r2SCAN+rVV10 gives Y₂AgBi₄ (P4̄m2) a ρλ product along the least favorable axis of 40.7 ×10⁻¹⁶ Ω m².